compound & symmetry & case & functional & remark & result \\
\hline
wurtzite AlN alloyed with Lu at 8.33% of the cation sites & - & cell relaxed to zero stress, single Al$_{44}$Lu$_4$N$_{48}$ SQS, lowest-energy polarization inversion path found with no imposed uniformity, 48 f.u. & DFT-LDA & not checked against measurements & ferroelectric switching barrier 78.4 meV per formula unit \\
the gas-phase dissociation Al(C5Me5) → Al + C5Me5 & - & - & PBE0-D3(BJ)//ωB97X-D3(BJ) & not checked against measurements & energy required to break the bond at T = 0 K 3.74 eV \\
gas-phase reaction Ta(tBu)F4 → TaF4 + tBu & - & - & a collision-limit estimate on ωB97M-V//PBE0-D3(BJ) & not checked against measurements & common logarithm of an upper bound on the high-pressure-limit rate constant in s⁻¹ at 200 °C -7.5; common logarithm of an upper bound on the high-pressure-limit rate constant in s⁻¹ at 300 °C -2.8; common logarithm of an upper bound on the high-pressure-limit rate constant in s⁻¹ at 400 °C 0.6 \\
Fe(C$_2$O$_4$)$_3$³⁻ ion in water solution & - & distorted octahedral, sextet, ligand bound by 6 carboxyl O; ligand, in any protonation state: oxalate & B3LYP-D4/C-PCM with no outer waters & - & max. harmonic vib. freq. 1712 cm⁻¹ \\
rutile TiO2 with 1 Al for Ti and 1 P for Ti in 16 formula units & - & lowest arrangement found, stress-free, space group P1, the ideal rutile cell's axes a ≤ b & PBEsol on r2SCAN+rVV10 geometries & not checked against measurements; the rutile cell can't hold a distortion that may lower it & avg. Ti Born effective charge (BEC, aa component) 5.67 e; ⟨Z*$_{bb}$⟩ of Ti 5.74 e; average c-axis Born charge of titanium 7.03 e; avg. Al Born effective charge (BEC, aa component) 3.66 e; ⟨Z*$_{bb}$⟩ of Al 3.71 e; average c-axis Born charge of aluminum 3.68 e \\
amorphous SiO2 with 4.1 OH per nm² & - & reaction O-H* + HfCl4 → O-HfCl3* + HCl at a full inhibitor layer of bis(dimethylamino)dimethylsilane (bound by SiMe2(NMe2)2 + H* → SiC4H12N* + C2H7N; 2.1 per nm²), less one molecule per cell,, 1.45 nm² cell, gas at 10 Pa & transition-state theory on optB88-vdW//r2SCAN+rVV10 & not checked against measurements; an unconfirmed saddle; one patch of a glass that a learned potential made; the reference layer relaxed to a lower form; the slab has a lower form; with estimated vibrations & Arrhenius activation energy referenced to the adsorbed state at 250 °C 0.60 eV; log10[k(250 °C)/s⁻¹] for the adsorbed precursor state reacting 7.3; base-10 logarithm of the reactive sticking coefficient, 250 °C -0.5 \\
PtIn$_2$ & Fm$\bar{3}$m & - & GGA-PBEsol & not checked against measurements & spin-summed Fermi surface area 32.5 Å⁻²; v$_F$ (Fermi-surface average) 11.8 ×10⁵ m/s; density of states at the Fermi level 0.382 states/(eV atom) \\
clean TiN(100) & - & reaction Ru(EtCp)(dmpd) → Ru(EtCp)* + dmpd* (Ru(EtCp)(dmpd) = (2,4-dimethylpentadienyl)(ethylcyclopentadienyl)ruthenium) at a full inhibitor layer of ethanol (bound by EtOH → C2H5O* + ½ H2; 6.7 per nm²), at a gas pressure of 10 Pa, in a 1.78 nm² simulation cell & transition-state theory on rev-vdW-DF2//r2SCAN+rVV10 & not checked against measurements; a surface atom is drawn up, over an unknown barrier; from a constrained structure, not a true saddle; the final products' energy is unknown; with estimated vibrations & log10 of the net rate per site in s⁻¹ at 150 °C, ignoring competing reactions -86.5; log10 of the net rate per site in s⁻¹ at 250 °C, ignoring competing reactions -70.2; log10 of the net rate per site in s⁻¹ at 350 °C, ignoring competing reactions -59.2 \\